orthorhombic SiO2 [Pna21, orthorhombic] by mBJ → computed band gap 8.73 eV [measured: SiO2 (phase not stated): band gap = 9.0 eV (indirect)]